Calculated properties

* complexation equilibrium [Fe(C2O4)(H2O)4](aq) + C2O4²⁻(aq) ⇌ [Fe(C2O4)2(H2O)2]²⁻(aq) + 2 H2O, ligand, in any protonation state: oxalate: ωB97M-V/SMD//B3LYP-D4 with no outer waters (remark: this method missed its lab check; the method's mean absolute error on like measurements is 9.3 log units) log10 of the association constant at 25 °C 10.3, standard molar Gibbs energy of reaction at 25 °C -58.6 kJ mol⁻¹